PBEsol predicts that Tl2InBi3 [P-3m1] has a density of states within about 0.2 eV of the Fermi energy of 0.535 states/eV per atom.

As measured, MnCo2Si (Fm-3m) has an ordered moment of 3.57 μB (Heusler, for Mn). r2SCAN gives Heusler MnCo2Si [Fm-3m] a density of states within about 0.2 eV of the Fermi energy of 0.274 states/eV per atom, a mean carrier speed at the Fermi energy of 5.844 10⁵ m/s, a DOS spin polarization near EF of 98.87 % and a maximum local spin moment of 3.171 μB.

LDA gives HfZrSe2Te2 [Pm] (+2% uniaxial strain along [010]) a density of states within about 0.2 eV of the Fermi energy of 0.188 states/eV per atom.

PBE+D3(BJ) predicts that Nb2SSe2Te [#156] has a density of states within about 0.2 eV of the Fermi energy of 0.962 states/eV per atom.

PBE gives MnP-type FeAs [Pnma] (remark: doubtful) a density of states within about 0.2 eV of the Fermi energy of 0.299 states/eV per atom.

r2SCAN+rVV10 predicts that W4MoN5 [#187] has a density of states within about 0.2 eV of the Fermi energy of 0.541 states/eV per atom.

r2SCAN predicts that GeInSbSe4 [I-4m2] (on the lattice of GeBiSbSe4) (remark: doubtful) has a density of states within about 0.2 eV of the Fermi energy of 0.176 states/eV per atom.

revPBE gives Ca3La3Sn2 [Pmmm] a density of states within about 0.2 eV of the Fermi energy of 0.982 states/eV per atom.

PBEsol predicts that NiPd [#166] has a density of states within about 0.2 eV of the Fermi energy of 1.582 states/eV per atom, a mean carrier speed at the Fermi energy of 2.963 10⁵ m/s and a maximum local spin moment of 0.836 μB.

revTPSS predicts that FePt2Pd [P4/mmm] has a density of states within about 0.2 eV of the Fermi energy of 0.942 states/eV per atom, a mean carrier speed at the Fermi energy of 3.396 10⁵ m/s, a DOS spin polarization near EF of -33.05 % and a maximum local spin moment of 3.278 μB.

PBE gives platinum monosilicide (PtSi) [#194] (P = 12 GPa) a density of states within about 0.2 eV of the Fermi energy of 0.347 states/eV per atom, a mean carrier speed at the Fermi energy of 8.895 10⁵ m/s and an enthalpy difference with respect to the Pnma structure of 149.4 meV/atom.

PBE gives In2PSb [#21] (lattice parameters set to In2AsSb values) a density of states within about 0.2 eV of the Fermi energy of 0.458 states/eV per atom and a mean carrier speed at the Fermi energy of 8.517 10⁵ m/s.

PBE predicts that MnPtNi6 [Fm-3m] has a density of states within about 0.2 eV of the Fermi energy of 1.175 states/eV per atom and a maximum local spin moment of 3.382 μB.

PBEsol gives MgTiCo6C2 [#123] (+2% strain along [100], no Poisson relaxation) (remark: doubtful: the average over energy may be far from the value at the Fermi level itself, and can even change the other way) a density of states within about 0.2 eV of the Fermi energy of 0.460 states/eV per atom.

LAK predicts that Ag3Au3Sn2 [#160] has a density of states within about 0.2 eV of the Fermi energy of 0.245 states/eV per atom.

PW91+U gives cubic perovskite BaMoO3 [Pm-3m] a density of states within about 0.2 eV of the Fermi energy of 0.405 states/eV per atom.